Calculated properties

- amorphous In-Ga-Zn oxide (In:Ga:Zn = 2:1:3), O atom (bonded to 1 Ga and 3 Zn at 1.87 to 2.20 Å), defect-free, quenched sample 4: HSE06 on r2SCAN geometries (remark: such values missed their lab check; a learned potential made the glass) C_Q(¹⁷O) -2.72 MHz
- non-crystalline In-Zn oxide of metal composition In:Zn = 1:3, O atom (bonded to 4 Zn; 3.27 Å from the defect) at an O vacancy (charge +2; the missing O was bonded to 2 In and 2 Zn; nearest metals Zn at 2.1 Å, Zn at 2.5 Å, In at 2.5 Å, Zn at 2.9 Å and In at 2.9 Å): r2SCAN (remark: such values missed their lab check; a learned potential made the glass; includes a lasting rearrangement of the glass) C_Q(¹⁷O) 2.59 MHz, η (EFG) 0.68
- the reaction SiHCl3* → SiCl3* + H* on Si-terminated tetragonal MoSi2(112) precovered with 5.6 I per nm², 1.24 nm² cell: harmonic transition-state theory on rev-vdW-DF2 (remark: this method missed its lab check on clean surfaces' barriers; the surface itself rearranges; the barrier may be too high, as the path starts above the reactants' lowest state; the layer rearranges into a higher form than its reference, and a lower one may exist; the search may have missed a lower arrangement of the layer; may be too fast, as any rise to the separated fragments isn't counted) base-10 logarithm of the forward reaction rate constant in s⁻¹ at 200 °C -10.1, base-10 logarithm of the forward reaction rate constant in s⁻¹ at 300 °C -6.2, base-10 logarithm of the forward reaction rate constant in s⁻¹ at 400 °C -3.4
- diamond (carbon), boron-hydrogen pair (B_C–H_i), net spin 0 μB at charge 0 and 1 μB at charge -1: r2SCAN (remark: the pair isn't bound at some charges; such values missed their lab check) relaxation energy in charge state 0, from the equilibrium geometry of charge state -1 1.44 eV
- a free-standing (100) film of 6 cation layers cut from polar orthorhombic (Pca21) Hf0.5Zr0.5O2, polar axis c, Hf and Zr in alternate planes, with 1 × (O replaced by 2 Cl) on each face per 26 Å² cell: one-shot HSE06 on r2SCAN+rVV10 orbitals and geometries (remark: not checked against measurements; the bare film is only metastable) reaction energy relative to the bare film per O replaced by 2 Cl, consuming HCl and releasing H2O (negative if favorable) -0.684 eV, ionisation potential shift relative to the clean slab (measured from the bulk valence band maximum, averaged over the two faces) 0.68 eV
- the reaction H2O2* → 2 OH* on Mo(110) precovered with 2.3 (Cp) per nm², 1.75 nm² cell: harmonic transition-state theory on RPBE//rev-vdW-DF2 (remark: no saddle, as the path falls straight to the products; may be too fast, as any rise to the separated fragments isn't counted; a reactant or product has no intact minimum) log10 of the backward rate constant in site⁻¹ s⁻¹ at 300 °C and unit coverages -25.7
- second transition state in the aqueous cleavage of the Si-O bond of Si(CH2OH)(OH)2-OSiH3 (a cluster model of a low-k film or a silane's monolayer) by water, 3 further explicit waters, in pure water, associative path; at this point: Si-O breaks and H transfer: ωB97M-V/SMD//B3LYP-D4 Wiberg bond order (WBO) of the silicon–oxygen bond to the leaving group 0.35, net atomic charge of the silicon centre from intrinsic atomic orbitals 1.76 e, IAO charge on the leaving O -0.91 e
- *CH3CH2I → *C2H5 + *I on CO*-precovered Ir(111), 7.8 CO* nm⁻², 1.03 nm² cell: harmonic transition-state theory on RPBE//rev-vdW-DF2 (remark: the layer rearranges into a higher form than its reference, and a lower one may exist; the barrier may be too high, as the path starts above the reactants' lowest state; further bonds break past the saddle) log10 of the backward rate constant in site⁻¹ s⁻¹ at 300 °C and unit coverages 1.7
- M-phase (P21/c) ZrO2 (001) film with 6 layers of metal ions and vacuum on both sides, 2×1 cell, bare, doped with 1 Ba for Zr and 1 O vacancy per 54 Å² cell, dopants in the second cation layer: r2SCAN on r2SCAN+rVV10 geometries (remark: not checked against measurements; includes a lasting rearrangement of the host) solution energy per barium atom from rock-salt BaO, releasing monoclinic ZrO2 0.610 eV per Ba, doping-induced change in the vacuum level difference (dopant-side surface minus opposite surface) -0.51 eV
- non-crystalline In-Zn oxide of metal composition In:Zn = 5:1, O atom (bonded to 4 In at 2.21 to 2.29 Å), defect-free, quenched sample 7: HSE06 on r2SCAN geometries (remark: such values missed their lab check; a learned potential made the glass) C_Q(¹⁷O) 2.72 MHz
- bare (0001)-oriented cobalt surface, surface Co atom (bonded to 9 Co, and to 2 C of the adsorbate; 0.1 Å above the adsorbate-free surface's top heavy atom; one of 3 alike) beside intact adsorbed thiophene, coverage 1.19 per nm²: RPBE ΔSCF on r2SCAN+rVV10 geometries (remark: its lab check passed, but had no case like this; at best metastable, as a reacted form is lower; about the mean of a spin-split line) Co 2p3/2 BE shift from the substrate signal -0.06 eV
- Ru substituting for Al at the coincidence interface of RuAl(110) with O-terminated α-quartz SiO2(0001), one antisite atom per 1.26 nm², matched at 10:6 surface cells, rotated by 0°, SiO2 strained by 1.1% and -1%: r2SCAN (remark: this method missed its lab check; an idealized interface, with no sites tried inside the SiO2; the partner has distorted; the host has moments that may be an artifact; the interface was relaxed in a higher electronic state; the conductor would break within itself first; the fracture surfaces are metastable; the bare oxygen-rich face may have a lower form) Rice–Wang strengthening energy per antisite atom on the RuAl fracture surface (positive if strengthening, negative if embrittling) -0.35 eV, ΔW_sep/A, antisite atom on the RuAl fracture surface -0.04 J m⁻²